DFT results

thermal ALD of Ni2Si on Ni-terminated δ-Ni2Si(100) (axes b < a < c) from Ni(dmap)2, then SiCl4, then H2, doses: 10 Pa for 2 s then 100 Pa for 10 s then 100 Pa for 10 s, with 5 s purges, dmap: 1-dimethylamino-2-propoxide by a mean-field microkinetic model on RPBE//rev-vdW-DF2 (worse than guessing on published processes) (remark: this model missed its lab check; growth from the precursor alone may be false; the model has no sink for the precursor's carbon, so any that stays limits growth; no growth of Ni2Si; that may be false, as this functional puts deposition too far uphill; not yet steady) → net Ni growth per cycle (200 °C) 0.011 atoms/nm², net Si growth per cycle (200 °C) 0.00 atoms/nm², net Ni growth per cycle (300 °C) 0.025 atoms/nm², net Si growth per cycle (300 °C) 0.00 atoms/nm²